First-principles data

## WSi2 [I4/mmm], freestanding nanowire (growth direction [110], diameter 2 nm), 106 atoms/cell, cell formula W36Si70, 300 K, I ∥ wire axis
r²SCAN results
remark: not checked against measurements
ballistic conductance (Fermi level shifted by -0.2 eV): 7.22 G₀
ballistic conductance (Fermi level shifted by -0.1 eV): 6.92 G₀
ballistic conductance (Fermi level shifted by +0.1 eV): 11.2 G₀
ballistic conductance (Fermi level shifted by +0.2 eV): 11.6 G₀

## Ir [Fm-3m], freestanding nanowire (growth direction [100], diameter 2.04 nm), 88 atoms per unit cell, T = 300 K, transport along the wire axis
RPBE on rescaled r²SCAN geometries results
remark: not checked against measurements
ballistic conductance (Fermi level shifted by -0.2 eV): 34.8 G₀
ballistic conductance (Fermi level shifted by -0.1 eV): 35.1 G₀
ballistic conductance (Fermi level shifted by +0.1 eV): 32.1 G₀
ballistic conductance (Fermi level shifted by +0.2 eV): 39.0 G₀

## PtAl2 [Fm-3m], free-standing 0.82 nm diameter [100] nanowire, 18 atoms per repeat, as Al12Pt6, 300 K, current along the wire
PBEsol + non-self-consistent spin-orbit coupling on rescaled r²SCAN geometries results
remark: not checked against measurements
ballistic conductance: 2.55 G₀
ballistic conductance per cross-sectional area: 0.378 ×10¹⁵ S/m²
ratio to the bulk's ballistic conductance per area: 0.435
ratio to the bulk's conductivity (at the same constant relaxation time): 0.277

## Ta2Si [I4/mcm], free-standing 0.83 nm diameter [100] nanowire, 21 atoms per repeat, as Ta14Si7, 300 K, current along the wire
RPBE on rescaled r²SCAN geometries results
remark: not checked against measurements; functionals differ widely on its moments
ballistic conductance (Fermi level shifted by -0.2 eV): 1.36 G₀
ballistic conductance (Fermi level shifted by -0.1 eV): 1.63 G₀
ballistic conductance (Fermi level shifted by +0.1 eV): 1.64 G₀
ballistic conductance (Fermi level shifted by +0.2 eV): 1.76 G₀

## ZrN [Fm-3m], freestanding nanowire (growth direction [100], diameter 0.45 nm), 6 atoms/cell, cell formula Zr3N3, 300 K, I ∥ wire axis
PBEsol + non-self-consistent spin-orbit coupling on rescaled r²SCAN geometries results
remark: not checked against measurements; run without spin, though it may be magnetic
ballistic conductance: 1.44 G₀
ballistic conductance per cross-sectional area: 0.720 ×10¹⁵ S/m²
ratio to the bulk's ballistic conductance per area: 0.684
ratio to the bulk's conductivity (at the same constant relaxation time): 0.346

## OsSi [Pm-3m], freestanding nanowire (growth direction [110], diameter 0.56 nm), 8 atoms/cell, cell formula Os4Si4, 300 K, I ∥ wire axis
PBEsol on rescaled r²SCAN geometries results
remark: not checked against measurements
ballistic conductance (Fermi level shifted by -0.2 eV): 2.43 G₀
ballistic conductance (Fermi level shifted by -0.1 eV): 3.62 G₀
ballistic conductance (Fermi level shifted by +0.1 eV): 2.52 G₀
ballistic conductance (Fermi level shifted by +0.2 eV): 3.28 G₀

## Cu2Al3 [P-3m1], free-standing 0.43 nm diameter [0001] nanowire, 5 atoms per repeat, as Al3Cu2, 300 K, current along the wire
r²SCAN results
remark: not checked against measurements
ballistic conductance: 1.99 G₀
ballistic conductance per cross-sectional area: 1.06 ×10¹⁵ S/m²
ratio to the bulk's ballistic conductance per area: 1.99
ratio to the bulk's conductivity (at the same constant relaxation time): 1.09

## Nb3Al [Pm-3n], freestanding nanowire (growth direction [110], diameter 0.86 nm), 24 atoms/cell, cell formula Al6Nb18, 300 K, I ∥ wire axis
PBEsol on rescaled r²SCAN geometries results
remark: not checked against measurements; functionals differ widely on its moments
ballistic conductance (Fermi level shifted by -0.2 eV): 1.44 G₀
ballistic conductance (Fermi level shifted by -0.1 eV): 1.28 G₀
ballistic conductance (Fermi level shifted by +0.1 eV): 1.11 G₀
ballistic conductance (Fermi level shifted by +0.2 eV): 0.715 G₀

## Os2Al3 [I4/mmm], freestanding nanowire (growth direction [110], diameter 0.99 nm), 25 atoms/cell, cell formula Al15Os10, 300 K, I ∥ wire axis
PBEsol + non-self-consistent spin-orbit coupling on rescaled r²SCAN geometries results
remark: not checked against measurements; partly reconstructed from the ideal cut; functionals differ widely on its moments
ballistic conductance (Fermi level shifted by -0.2 eV): 4.06 G₀
ballistic conductance (Fermi level shifted by -0.1 eV): 4.33 G₀
ballistic conductance (Fermi level shifted by +0.1 eV): 3.79 G₀
ballistic conductance (Fermi level shifted by +0.2 eV): 4.08 G₀

## PtSi [Pnma], freestanding nanowire (growth direction [100], diameter 0.98 nm), 28 atoms/cell, cell formula Pt14Si14, 300 K, I ∥ wire axis
RPBE on rescaled r²SCAN geometries results
remark: not checked against measurements; partly reconstructed from the ideal cut
ballistic conductance: 3.09 G₀
ballistic conductance per cross-sectional area: 0.311 ×10¹⁵ S/m²
ratio to the bulk's ballistic conductance per area: 0.717
ratio to the bulk's conductivity (at the same constant relaxation time): 0.399

## Pd2Al3 [P-3m1], free-standing 1.2 nm diameter [2-1-10] nanowire, 30 atoms per repeat, as Al18Pd12, 300 K, current along the wire
PBEsol + non-self-consistent spin-orbit coupling on rescaled r²SCAN geometries results
remark: not checked against measurements
ballistic conductance: 6.43 G₀
ballistic conductance per cross-sectional area: 0.443 ×10¹⁵ S/m²
ratio to the bulk's ballistic conductance per area: 0.797
ratio to the bulk's conductivity (at the same constant relaxation time): 0.484

## OsAl [Pm-3m], freestanding nanowire (growth direction [110], diameter 0.57 nm), 8 atoms/cell, cell formula Al4Os4, 300 K, I ∥ wire axis
PBEsol + non-self-consistent spin-orbit coupling on rescaled r²SCAN geometries results
remark: not checked against measurements; partly reconstructed from the ideal cut; very sensitive to the Fermi level
ballistic conductance (Fermi level shifted by -0.2 eV): 2.85 G₀
ballistic conductance (Fermi level shifted by -0.1 eV): 1.78 G₀
ballistic conductance (Fermi level shifted by +0.1 eV): 1.86 G₀
ballistic conductance (Fermi level shifted by +0.2 eV): 2.14 G₀

## HfSi2 [Cmcm], freestanding nanowire (growth direction [100], diameter 1.3 nm), 30 atoms/cell, cell formula Hf10Si20, 300 K, I ∥ wire axis
PBEsol + non-self-consistent spin-orbit coupling on rescaled r²SCAN geometries results
remark: not checked against measurements; partly reconstructed from the ideal cut
ballistic conductance (Fermi level shifted by -0.2 eV): 3.58 G₀
ballistic conductance (Fermi level shifted by -0.1 eV): 2.44 G₀
ballistic conductance (Fermi level shifted by +0.1 eV): 5.52 G₀
ballistic conductance (Fermi level shifted by +0.2 eV): 5.76 G₀